First-principles data

Task: estimate the r2SCAN molecular dynamics result for the recoil ejection of AlF from the surface of α-Al$_{2}$O$_{3}$(0001), clean to start with, with oxygen replaced by 2 fluorine atoms at 7.3 per nm² (single trajectory, 8.51 eV kick to the whole AlF group along the outward normal (1 Al-O and 2 Al-F surface bonds, Al 0.88 Å below the topmost atom), 1.37 nm² cell at 0 K, fragment taken as the kicked atoms with the ligands they carried, less any lost on the way).
Answer: Δz$_{frag}$ at t = 8.84 fs 0.51 Å, Δz$_{frag}$ at t = 19.64 fs 1.03 Å, Δz$_{frag}$ at t = 33.35 fs 1.53 Å, Δz$_{frag}$ at t = 54.24 fs 2.02 Å, Δz$_{frag}$ at t = 77.17 fs 2.51 Å and Δz$_{frag}$ at t = 112.55 fs 3.02 Å

Q: What does r2SCAN molecular dynamics give for the recoil ejection of SO2 from the surface of monolayer of MoS2, then modified (added O: 11.5 per nm²) (kick along the outward normal to the group SO2 as a whole, which has 2 S-O bonds to the surface and whose S lies 3.55 Å below the highest atom, 1.40 nm² cell at 0 K, one trajectory after a recoil of 2.747 eV, the departing fragment being the kicked atoms with any ligands that hung on them, less any that have broken away) (remark: may be off, as the trajectory didn't conserve energy well)?
A: The Δz$_{frag}$ at t = 20.04 fs is 0.52 Å, the Δz$_{frag}$ at t = 50.04 fs is 1.01 Å, the Δz$_{frag}$ at t = 98.04 fs is 1.50 Å, the Δz$_{frag}$ at t = 161.04 fs is 2.02 Å, the Δz$_{frag}$ at t = 227.04 fs is 2.50 Å and the Δz$_{frag}$ at t = 302.03 fs is 3.02 Å.

Q: What does r2SCAN molecular dynamics give for the recoil ejection of WO from the surface of O/W(110) at a coverage of 3.5 atoms/nm² (collective kick of the WO unit (shared ligands in) along the surface normal, outward, 10 W–W and 2 O–W bonds to the surface, W at −1.15 Å relative to the highest atom, 0.85 nm² cell, 0 K, one 11.77 eV trajectory, departing species = kicked atoms with ligands that went along, minus any shed)?
A: The Δz$_{frag}$ at t = 195.16 fs is 3.52 Å, the Δz$_{frag}$ at t = 267.15 fs is 4.02 Å and the Δz$_{frag}$ at t = 363.15 fs is 4.51 Å.

Q: What does r2SCAN molecular dynamics give for the recoil ejection of Cl from the surface of α-quartz SiO2(0001) with 9.7 geminal silanols per nm², then modified (added HCl: 4.2 per nm²) (kick along the outward normal to the Cl atom, which has no covalent bonds to the surface and lies 1.03 Å below the highest atom, 1.44 nm² cell at 0 K, one trajectory after a recoil of 2.07 eV, the departing fragment being the kicked atoms with any ligands that hung on them, less any that have broken away) (remark: may be off, as the trajectory didn't conserve energy well)?
A: The Δz$_{frag}$ at t = 155.8 fs is 3.52 Å, the Δz$_{frag}$ at t = 193.09 fs is 4.01 Å, the Δz$_{frag}$ at t = 243.39 fs is 4.51 Å, the Δz$_{frag}$ at t = 294.81 fs is 5.00 Å, the Δz$_{frag}$ at t = 342.34 fs is 5.50 Å and the Δz$_{frag}$ at t = 394.16 fs is 6.01 Å.